Compound & Symmetry & Functional & Result \\
\hline
Pt$_3$Ta & Pmmn, #59 & DFT (r2SCAN) & elastic constant C$_{11}$ 455 GPa; elastic constant C$_{12}$ 183 GPa; elastic constant C$_{13}$ 212 GPa; elastic constant C$_{22}$ 482 GPa; elastic constant C$_{23}$ 193 GPa; elastic constant C$_{33}$ 446 GPa \\
Mg4Pt5Ga & P4/mmm & DFT (r2SCAN) & elastic constant C$_{11}$ 217 GPa; elastic constant C$_{12}$ 96.7 GPa; elastic constant C$_{13}$ 124 GPa; elastic constant C$_{33}$ 180 GPa; elastic constant C$_{44}$ 80.8 GPa; elastic constant C$_{66}$ 63.7 GPa \\
IrN2 & P21/c & DFT (r2SCAN) & splitting of the top two valence bands 0.00 eV \\
LaSbO3 & P21/m & r2SCAN+rVV10 & m$_{dh}$* 1.9 m_0; N$_V$ (300 K) 6.4e+19 per cm³; splitting of the top two valence bands 0.81 eV \\
V12W3Mo & P4/mmm & DFT (r2SCAN) & total m$_s$ (with SOC) 4.20 μB per formula unit \\
InNi$_2$Sc & P6$_3$/mmc, #194 & DFT (r2SCAN) & lightness (L*) 73; CIELAB a* (+ red, − green) 1; colour coordinate b* 1; metric chroma C*$_{ab}$ 1 \\
Ga$_8$Mg$_3$ & C2/m, #12 & DFT (r2SCAN) & elastic constant C$_{46}$ 0.4 GPa \\
EuZnSi & P63/mmc & DFT (r2SCAN) & interband imaginary permittivity ε″ at 3 eV 8.4; interband imaginary permittivity ε″ at 5 eV 8.4 \\
α-ZrSi & - & DFT (r2SCAN) & ⟨V$_{Bader}$⟩(Zr) 15.0 Å³; ⟨V$_{Bader}$⟩(Si) 20.3 Å³ \\
TcI$_2$Cl$_2$ & Immm, #71 & hybrid DFT (HSE06) & theoretical bandgap energy 1.70 eV \\
ScCoAg$_2$F$_7$ & Imma, #74 & r2SCAN+U & unsigned quadrupole coupling constant (QCC) of Sc 15.4 MHz; highest NQR transition frequency for Sc 3.25 MHz \\
Pt$_7$Y$_3$Si$_4$ & C2/m, #12 & DFT (r2SCAN) & mean Bader charge on yttrium atoms 1.81 e; mean Bader charge on platinum atoms -1.19 e; mean Bader charge on silicon atoms 0.72 e \\
Gd$_2$Ca$_3$Sb$_3$O$_{14}$ & C2/m, #12 & DFT (r2SCAN) & ΔH$_f$ -2.59 eV/atom \\
Np2Se & P-3m1 & DFT (r2SCAN) & volume per atom 19.9 Å³ per atom \\
AlS & C2/m & r2SCAN+rVV10 & electron effective mass along b 0.56 m_0; electron effective mass along an axis tilted 11 degrees from [10$\bar{1}$] 0.60 m_0; electron effective mass along an axis tilted 26 degrees from [101] 1.3 m_0 \\
Au5ZnBi & P4/mmm & DFT (r2SCAN) & gold 5d density of states at the Fermi energy per eV per gold atom 0.080; zinc 3d density of states at the Fermi energy per eV per zinc atom 0.003; bismuth 6s density of states at the Fermi energy per eV per bismuth atom 0.014; bismuth 6p density of states at the Fermi energy per eV per bismuth atom 0.55 \\